At the Stillinger-Weber (force field) level, orthorhombic Cd5S3Te2 in Imm2 (remark: without LO-TO splitting) shows a highest-frequency Γ mode without LO–TO splitting of 365 cm^-1.

At the PBEsol level, Sc3HfC2Sb2 in P3m1 (remark: without LO-TO splitting) shows a highest-frequency Γ mode without LO–TO splitting of 528 cm^-1.

At the PBEsol level, rhombohedral NiTaSi in R-3m (remark: without LO-TO splitting) shows a highest-frequency Γ mode without LO–TO splitting of 351 cm^-1.

According to MACE-MPA-0 (machine-learned potential), ZrSnTe4 in Imma (remark: without LO-TO splitting) has a highest-frequency Γ mode without LO–TO splitting of 157 cm^-1.